DFT results

When HfIrAl (P-62m) is calculated with r²SCAN, the formation energy is -1.0 eV per atom.
We ran r²SCAN on GaZn2Y8 (C2/m) and found that its plasma frequency is 1.78 eV, its rms Fermi velocity is 2.15 ×10⁵ m/s, its resistivity times mean free path is 36.4 ×10⁻¹⁶ Ω m², its lowest plasma frequency is 1.48 eV, its highest plasma frequency is 2.24 eV and its resistivity times mean free path along best axis is 25.4 ×10⁻¹⁶ Ω m².